YAl4N5 (I4/m) by PBE -> ΘD (elastic) 796.8 K
WNbO4 (Cmmm) by PBEsol -> ΘD (elastic) 578.6 K
GeSi7 (Pm), on the lattice of PbSi7 by GFN1-xTB (tight binding) -> ΘD (elastic) 460.6 K
ordered Sn0.5Ge0.5O2 (Cmmm) by r2SCAN -> ΘD (elastic) 638.8 K
Nb2CrSi6 (C222) by PBE -> ΘD (elastic) 691.5 K
BaAlSn (P-6m2) by PBEsol -> ΘD (elastic) 255.8 K
ordered Ga0.5Al0.5Sb (R3m) by LDA -> ΘD (elastic) 279.6 K
ordered In0.75Al0.25Sb0.5As0.5 (C2) by PBEsol -> ΘD (elastic) 232.9 K
α-Ti (P6_3/mmc) by PBE -> ΘD (elastic) 366.6 K; vs observed: Debye temperature = 420 K (low-temperature value)
PtSeTe (P3m1) by rev-vdW-DF2 -> ΘD (elastic) 217.4 K
Sr2PbTiO6 (P4mm) by SevenNet-l3i5 (machine-learned potential) -> ΘD (elastic) 302.2 K
Fe3RhN (Pm-3m) by PBEsol -> ΘD (elastic) 509.0 K